Simulation summary

We ran HSE06 on Sr4Pd3Au5Sn2Ge6 (space group Fmm2) (remark: doubtful: it includes the strain energy of another functional's geometry) and found that its energy of mixing from Sr2Pd4SnGe3 and Sr2Au4SnGe3 in the P-4m2 structure is 4.737 meV/atom.